Simulation summary

β-zinc orthoarsenite was studied in DFT-LDA (remark: doubtful), where its mh* (harmonic average over directions) equals 2.842 m_e.